With r2SCAN, we obtain for LaSc2N3 (P6_3/mmc) a formation energy from the elements of -1.6 eV per atom.